Simulation summary

oxygen interstitial close to the amorphous ZrO2/amorphous SiO2 interface, site in a-ZrO2 at 0.6 Å from interface no. 1, bound to 2 O in the +2 state and to 2 Si plus 1 Zr in the -2 state
functional: HSE06
remark: one site in one model; a metastable level; includes a wider rearrangement of the stack; the defect moves or rebonds away from this site; not converged with the cell's size; its depth differs with its charge; this method missed its lab check; includes rebonding
mass-weighted atomic displacement on charge capture or emission, ΔQ (0/-1): 21.8 amu^½ Å

indium gallium zinc oxide (P2/m, no. 10), defect pair of a Zn vacancy and W replacing In, ordered-cation cell, In site, coordination number 6 (O), d_avg = 2.19 Å, M = 0 μB (q = +1), M = 1 μB (q = 0)
functional: HISS
mass-weighted structural difference ΔQ = (Σ mi ΔR_i²)^½ between charge states +1 and 0: 2.58 amu^½ Å
max. atomic displacement, +1/0: 0.25 Å